Calculated properties

r2SCAN+rVV10 gives Rb2Pt3S4 in Fmmm a hole mass (along c) of 0.86 m_e, a hole mass (along b) of 1.0 m_e and a hole mass (along a) of 2.0 m_e.
r2SCAN+rVV10 gives elpasolite Cs2NaYbCl6 a mean Bader charge (Cs) of 0.88 e, a mean Bader charge (Na) of 0.88 e, a mean Bader charge (Yb) of 2.06 e and a mean Bader charge (Cl) of -0.78 e.